monoclinic hafnium dioxide (#14), Os_Hf, spin magnetic moments of 3 and 2 μB in charge states +1 and 0, respectively; HSE06 hybrid DFT (remark: the host also self-traps holes; such energies were too low in their lab check); vertical optical emission energy, defect to valence band, charge 0 before capture 1.84 eV; vertical hole photoionization energy of the defect in charge state +1 3.51 eV
GaN (gallium(III) nitride), Pt_i, spin magnetic moments of 0 and 1 μB in charge states +2 and +1, respectively; r2SCAN meta-GGA (remark: such energies were too low in their lab check); vertical photoluminescence energy for electron capture at charge +2 1.46 eV; vertical hole photoionization energy of the defect in charge state +2 0.91 eV
low quartz (silicon dioxide), Cr_Si, total spin moment of 3 μB in the -1 charge state and 4 μB in the -2 charge state, with a metastable structure in the -2 charge state; DD-r2SCAN (remark: such values missed their lab check); vertical photoluminescence energy for electron capture at charge -1 0.14 eV; vertical photoionization energy for electron emission from charge state -2 3.34 eV; vertical optical emission energy, defect to valence band, charge -2 before capture 7.24 eV; vertical hole photoionization energy of the defect in charge state -1 10.44 eV
diamond (carbon), Vac_C, spin magnetic moments of 0 and 1 μB in charge states +2 and +1, respectively; DD-r2SCAN (remark: such values missed their lab check); vertical photoluminescence energy for electron capture at charge +2 5.23 eV; vertical photoionization energy for electron emission from charge state +1 5.48 eV; vertical optical emission energy, defect to valence band, charge +1 before capture 0.11 eV; vertical hole photoionization energy of the defect in charge state +2 0.36 eV
beta-trisilicon tetranitride, N_Si, spin magnetic moments of 1 and 0 μB in charge states -2 and -3, respectively; HSE06 hybrid DFT (remark: such energies were too low in their lab check); vertical photoluminescence energy for electron capture at charge -2 0.15 eV; vertical photoionization energy for electron emission from charge state -3 3.87 eV; vertical optical emission energy, defect to valence band, charge -3 before capture 1.89 eV; vertical hole photoionization energy of the defect in charge state -2 5.62 eV
4H-carborundum, vanadium-for-Si substitution, k configuration on the Si sublattice, M(q = +1) = 0 μ_B, M(q = 0) = 1 μ_B; r2SCAN meta-GGA (remark: such energies were too low in their lab check); vertical photoluminescence energy for electron capture at charge +1 1.31 eV; vertical photoionization energy for electron emission from charge state 0 1.94 eV; vertical optical emission energy, defect to valence band, charge 0 before capture 0.66 eV; vertical hole photoionization energy of the defect in charge state +1 1.30 eV
β-Ga2O3 (C2/m), vacancy of O, on the O site with 3 Ga neighbours at a mean 1.91 Å, net spin 0 μB at charge +2 and 1 μB at charge +1, in a metastable form at charge +2; HSE06 hybrid DFT (remark: one charge is never the lowest (negative U); the host also self-traps holes; such energies were too low in their lab check); vertical optical emission energy, defect to valence band, charge +1 before capture 1.31 eV
AlN (aluminium nitride), C_i, total spin moment of 1 μB in the -1 charge state and 0 μB in the -2 charge state, with a metastable structure in the -1 charge state; DD-r2SCAN (remark: such values missed their lab check); vertical photoluminescence energy for electron capture at charge -1 0.76 eV; vertical photoionization energy for electron emission from charge state -2 2.78 eV; vertical optical emission energy, defect to valence band, charge -2 before capture 3.87 eV; vertical hole photoionization energy of the defect in charge state -1 5.89 eV
baddeleyite (zirconium oxide), Li_Zr, spin magnetic moments of 1 and 0 μB in charge states 0 and -1, respectively; DD-r2SCAN (remark: such values missed their lab check); vertical photoluminescence energy for electron capture at charge 0 2.45 eV; vertical photoionization energy for electron emission from charge state -1 5.57 eV
Ge (germanium), Cu_Ge, spin magnetic moments of 1 and 2 μB in charge states 0 and -1, respectively; HISS (remark: the spin is unsure; such values missed their lab check); vertical photoluminescence energy for electron capture at charge 0 0.86 eV; vertical photoionization energy for electron emission from charge state -1 0.94 eV; vertical optical emission energy, defect to valence band, charge -1 before capture 0.12 eV; vertical hole photoionization energy of the defect in charge state 0 0.20 eV
Si (elemental silicon), H_i–Ge_Si complex, spin magnetic moments of 0 and 1 μB in charge states +1 and 0, respectively; HISS (remark: one charge is never the lowest (negative U); such values missed their lab check); vertical photoluminescence energy for electron capture at charge +1 0.15 eV; vertical photoionization energy for electron emission from charge state 0 0.26 eV; vertical optical emission energy, defect to valence band, charge 0 before capture 1.16 eV; vertical hole photoionization energy of the defect in charge state +1 1.27 eV
zinc-blende GaP (F-43m), Au on Ga's site, net spin 1 μB at charge -1 and 0 μB at charge -2; HSE06 hybrid DFT (remark: such energies were too low in their lab check); vertical photoluminescence energy for electron capture at charge -1 1.09 eV; vertical photoionization energy for electron emission from charge state -2 1.39 eV; vertical optical emission energy, defect to valence band, charge -2 before capture 0.87 eV; vertical hole photoionization energy of the defect in charge state -1 1.16 eV
ZnO (zinc(II) oxide), Rh_Zn, spin magnetic moments of 1 and 2 μB in charge states +2 and +1, respectively; r2SCAN meta-GGA (remark: such energies were too low in their lab check); vertical photoluminescence energy for electron capture at charge +2 0.32 eV; vertical hole photoionization energy of the defect in charge state +2 0.94 eV
InGaZnO4 (indium gallium zinc oxide) (#10), S_O, ordered cation arrangement, at the O site with 2 Ga and 2 Zn nearest neighbours, mean distance 2.03 Å, net magnetization 1 μB in charge state +1 and 0 μB in charge state 0, metastable structure in charge state 0; HSE06 hybrid DFT (remark: one charge is never the lowest (negative U); such energies were too low in their lab check); vertical photoluminescence energy for electron capture at charge +1 1.41 eV; vertical photoionization energy for electron emission from charge state 0 2.82 eV; vertical optical emission energy, defect to valence band, charge 0 before capture 0.20 eV; vertical hole photoionization energy of the defect in charge state +1 1.61 eV
zinc-blende Si0.5Ge0.5, Vac_Si–C_Si complex, atomically ordered alloy, net magnetization 0 μB/cell (q = 0), 1 μB/cell (q = -1); DD-r2SCAN (remark: the same atoms are lower as another defect; the spin is unsure; a lower electronic state was found; such values missed their lab check); vertical photoluminescence energy for electron capture at charge 0 0.58 eV; vertical photoionization energy for electron emission from charge state -1 0.93 eV; vertical optical emission energy, defect to valence band, charge -1 before capture 0.16 eV; vertical hole photoionization energy of the defect in charge state 0 0.52 eV
corundum (aluminium oxide), Cr_Al, spin magnetic moments of 3 and 4 μB in charge states 0 and -1, respectively; HSE06 hybrid DFT (remark: such energies were too low in their lab check); vertical photoluminescence energy for electron capture at charge 0 0.52 eV; vertical photoionization energy for electron emission from charge state -1 3.80 eV; vertical optical emission energy, defect to valence band, charge -1 before capture 4.31 eV; vertical hole photoionization energy of the defect in charge state 0 7.60 eV